At the r2SCAN level, La-site Hf (Hf_La) (site 1 of 2) in La4MnOSe6 (space group P6_3mc, No. 186) (1-in-8 replacement) shows a net spin moment of the cell of 9 μB and a largest spin moment on one atom of 4.269 μB.

At the HSE06 level, a Co3FeGa2(101) slab (space group P4/mmm, No. 123) (5.4 Å thin film) (remark: doubtful) shows a work function of 4.1 eV.